Calculated properties

Within DFT-PBEsol, PtNi2Ge4 (space group R-3m) is found to have an elastic tensor component C33 of 284.0 GPa, an elastic tensor component C44 of 60.54 GPa, a polycrystalline Poisson's ratio ν (Hill average) of 0.331, a polycrystalline longitudinal sound velocity of 4.746 km s⁻¹, a shear sound speed (polycrystalline) of 2.385 km s⁻¹ and a Debye temperature from elastic wave velocities of 321.8 K.
Within optB88-vdW, In3AlP3Sb (space group Pmm2) (+3% biaxial strain in the (100) plane) is found to have an E_strain of 16.47 meV atom⁻¹ and an average in-plane stress (tensile positive) of 3.023 GPa.
MnCoSi4 (space group P4/mmm) (on the lattice of MnOsSi4) was studied in rSCAN, where its average DOS within approximately ±0.2 eV of the Fermi level equals 0.618 states/eV per atom.
Within DFT-PBEsol, In2PAs (space group P21/m) is found to have a shear sound speed (polycrystalline) of 2.335 km s⁻¹ and a Debye temperature from elastic wave velocities of 258.1 K.
AgCuHgPbTe4 (space group I-4) (on the lattice of AgCuHgGeTe4) was studied in PET-OMat-S (machine-learned potential) (remark: without LO-TO splitting), where its top zone-centre optical mode equals 192 1/cm.
Within DFT-PBEsol, Sn3Ge2CPb2 (space group R3m) is found to have a formation energy per atom of 0.51 eV per atom.
Within DFT-r2SCAN, Mg4Zn2S4TeSe (space group Cm) (+3% shear strain between [001] and [010]) is found to have an E_strain of 1.213 meV atom⁻¹ and a shear stress of 0.547 GPa.
Within PET-MAD-S 1.6 (machine-learned potential), TiPtAl (space group P63/mmc) (+2.4% uniaxial strain along [11-20]) (remark: without LO-TO splitting) is found to have a top zone-centre optical mode of 333 1/cm.
Within DFT-PBEsol, InAl3As4 (space group P3m1) is found to have an atomic volume of 24.2 Å³/atom.
Within r2SCAN+rVV10, omega-phase Nb (+3% uniaxial strain along [1-100]) is found to have an average DOS within approximately ±0.2 eV of the Fermi level of 0.982 states/eV per atom, a Fermi velocity averaged over the Fermi surface of 4.579 10⁵ m/s, an E_strain of 9.517 meV atom⁻¹ and a uniaxial stress σ (positive in tension) of 5.255 GPa.
Within BLYP+U, NaGdSe2 (space group R-3m) (-0.8% biaxial strain in the (0001) plane) is found to have a largest on-site spin moment of 6.865 μB.
Within PET-OMat-S+D3(BJ) (machine-learned potential), SrCa2Bi2 (space group P-3m1) is found to have an elastic tensor component C44 of 23.16 GPa, a polycrystalline Poisson's ratio ν (Hill average) of 0.271, a polycrystalline longitudinal sound velocity of 3.068 km s⁻¹, a shear sound speed (polycrystalline) of 1.719 km s⁻¹ and a Debye temperature from elastic wave velocities of 171.2 K.
LaNiGe2Si (space group I4mm) was studied in MACE-MPA-0 (machine-learned potential), where its atomic volume equals 18.5 Å³/atom.
MgHg4STe4 (space group I-4m2) was studied in DFT-PBEsol, where its G_Hill equals 12.87 GPa, its Young's modulus (Voigt–Reuss–Hill average) equals 35.12 GPa, its elastic tensor component C11 equals 67.32 GPa, its elastic tensor component C12 equals 26.11 GPa, its elastic tensor component C13 equals 37.64 GPa and its elastic tensor component C33 equals 51.37 GPa.
Ca2ZnAuN (space group P4/mmm) was studied in DFT-HSE06, where its theoretical E_gap equals 0.00 eV.
wurtzite CdSe (-0.8% biaxial strain in the (11-20) plane) was studied in PET-OMAD-S (machine-learned potential), where its E_strain equals 0.770 meV atom⁻¹ and its average in-plane stress (tensile positive) equals -0.532 GPa.